Computed values

| Formula | Symmetry | Functional | Remark | Electron effective mass [m_e] |
|---|---|---|---|---|
| SrCa2Cd3Se6 | C2 | MS-B86bl | - | 0.17 |
| CsRbK2OI2 | I4mm | rSCAN | - | 0.36 |
| Cs2La2SSe3 | P3m1 | r²SCAN+D3(BJ) | - | 0.61 |
| MgCd2ZnS4 | R3m, #160 | AM05+U | - | 0.18 |
| Ag2AlBTe2Se2 | C2 | r2SCAN | - | 0.17 |
| Ag2SI4 | I4/m, #87 | EV93 | - | 0.74 |
| NaLi2N | I-4m2 | r2SCAN | - | 0.17 |
| Ge3Si7 | R3m, #160 | PBEsol | - | 0.25 |
| LiNbTe2 | P63/mmc | MS-B86bl | - | 0.46 |
| KRbSrZn2Se4 | Cm, #8 | AM05 | - | 0.22 |
| CsAlC2O6 | R-3, #148 | r²SCAN-L | doubtful | 0.90 |
| Na2TeSOF4 | Cm | HSE06 | - | 0.86 |
| Cd4TaNbN6 | C2, #5 | PBEsol | - | 0.44 |
| B3N2P | I-4m2, #119 | PBEsol | - | 0.41 |
| Sc2InAlN4 | C2/m, #12 | optB88-vdW | doubtful | 0.63 |
| K3NaSe2 | P-4m2 | r2SCAN | - | 0.32 |
| MgCd2SSe2 | Cmc21 | r²SCAN+SOC | - | 0.17 |
| MoInO4 | Cmmm, #65 | HSE06 | doubtful | 1.26 |
| Ag2HgSiS4 | Pmn21 | TASK | - | 0.29 |
| Na2SrPbCl6 | R3, #146 | rev-vdW-DF2 | - | 1.16 |
| Hf2SnS4Se2 | Cm | HSE06+D3(BJ) | - | 0.42 |
| Al2SiTe | I-42d, #122 | LDA | doubtful | 0.32 |
| Mg2Ge2PBi2As | C2, #5 | r2SCAN | doubtful: the gap is so narrow that the bands may be inverted | 0.04 |
| ScGaAlN3 | I4mm, #107 | TASK | doubtful | 0.34 |
| In2GaAl2Sb5 | R3m, #160 | HISS | - | 0.08 |
| MgInBr2Cl | P4/mmm, #123 | HSE06 | - | 0.32 |
| K2CsI2Br | Immm, #71 | TASK | - | 0.63 |
| YTaO4 | Cmc2_1, #36 | HSE06 | - | 1.58 |
| InGa3Te2S2 | P3m1, #156 | r²SCAN+D3(BJ) | - | 0.18 |
| KRhO2 | Fd-3m, #227 | TPSS | doubtful | 1.65 |
| Li3TaTe4 | P-43m, #215 | mTASK | - | 1.57 |
| BaAu2SiSe2Te2 | C2, #5 | r²SCAN+D3(BJ)-ATM | - | 0.51 |